Simulation summary

Calculations on C20H24N4O10 in P-1, triclinic with evGW@r²SCAN yield a theoretical electronic band gap of 5.1 eV.